With MACE-MPA-0 (machine-learned potential), we obtain for CuGeO2 (P3m1) an elastic stiffness constant C11 of 112.8 GPa, an elastic stiffness constant C12 of 124.5 GPa, an elastic stiffness constant C13 of 79.56 GPa, an elastic stiffness constant C33 of 107.7 GPa, an elastic stiffness constant C44 of -5.08 GPa and a highest zone-center phonon frequency of the computed cell of 450.5 cm-1.
With MACE-MPA-0 (machine-learned potential), we obtain for Pt₃SnPbTeS (R3m) ((1,1) superlattice) an elastic stiffness constant C11 of 45.55 GPa, an elastic stiffness constant C12 of 51.41 GPa, an elastic stiffness constant C13 of 48.34 GPa, an elastic stiffness constant C33 of 103.3 GPa, an elastic stiffness constant C44 of -5.27 GPa and a highest zone-center phonon frequency of the computed cell of 348.8 cm-1.